Task: estimate the MACE-MPA-0 (machine-learned potential) result for D022 TaAl3 in I4/mmm.
Answer: bulk elastic modulus 161 GPa